{"formula": "CuK₅Sb₂", "sg": "R-3m", "xc": "LDA (VWN)", "calculated direct gap E_g,dir [eV]": 0.779}
{"formula": "MoRu", "sg": "Pmmn", "xc": "SG4", "density of states N(E) averaged over approximately E_F ± 0.4 eV [states/eV per atom]": 0.993, "ħω_p (directional average) [eV]": 6.676, "⟨ρλ⟩ (orientational average) [10⁻¹⁶ Ω m²]": 6.016}
{"formula": "Mo₂NbTaC₃", "sg": "R3m", "xc": "DFT-PBEsol", "ρ(300 K) [micro-ohm cm]": 46.5}
{"formula": "ordered Mg₀.₃₇₅Zn₀.₆₂₅S", "sg": "P3m1", "xc": "PBEsol+D3", "remark": "doubtful: it includes the strain energy of another functional's geometry", "formation energy per atom [eV/atom]": -1.09}